Computed values

Q: What does HSE give for cubic perovskite SrTaO3 [Pm-3m]?
A: The mean atomic volume is 13.0 Å3/atom.